| formula | space group | case | method | remark | top optical phonon [cm⁻¹] |
|---|---|---|---|---|---|
| beta1-Cu3Al | Fm-3m | -1% biaxial strain in the (111) plane | DFT (LDA) | without LO-TO splitting | 347 |
| chalcopyrite cadmium germanium phosphide | No. 122 | (110) plane strained biaxially by -3%, remaining dimensions unchanged | MACE-MPA-0 (machine-learned potential) | without LO-TO splitting | 372 |